Compound, Symmetry, System, Theory, Remark, Result, lab value
Na₃H₆TaO₇, R3, -, MACE-MPA-0 (machine-learned potential), -, volume 10.4 Å³ per atom, -
Si₂Al₃, Immm, -, GGA-PBEsol, doubtful, c 13.47 Å, -
WMoGe2Si2, Amm2, +3% biaxial strain in the (001) plane, GGA-PBE, -, volume 15.2 Å³ per atom, -
Ga₂AlP₃, P3m1, -, optB88-vdW, -, calculated minimum direct band gap 1.367 eV, -
KLaZr₂O₆, Pmm2, -, GGA-PBEsol, -, enthalpy of formation -3.28 eV per atom, -
rock-salt BaS, Fm3̄m, -, GGA-PBE, -, low-frequency dielectric constant 14.9, static permittivity 11.3
PbHfS₃, Pnma, -0.5% uniaxial deformation along [010], SevenNet-l3i5 (machine-learned potential), -, strain energy per atom 0.145 meV per atom; uniaxial tensile stress (negative in compression) -0.373 GPa, -
LaAgOTe, P3m1, -, r²SCAN, -, enthalpy of formation -1.69 eV per atom, -
Pb₂NbRuO₆, P4/mmm, -, SevenNet-l3i5 (machine-learned potential), -, lowest zone-center optical phonon frequency (negative if imaginary) -82.59 cm⁻¹, -
Cu₂Mn₂AsPb, P4mm, -, SevenNet-l3i5 (machine-learned potential), -, G_Hill 27.15 GPa; Young's modulus (Voigt–Reuss–Hill average) 72.26 GPa; c11 110.8 GPa; c12 46.63 GPa; c13 45.26 GPa; c33 149.5 GPa, -
CoAl₃Cu₂, P4mm, under 1.5 GPa pressure, PET-OMat-S (machine-learned potential), -, volume 13.3 Å³ per atom, -
Bi2Al4O9, Pbam, -, HSE06@PBE, -, calculated minimum direct band gap 3.986 eV, -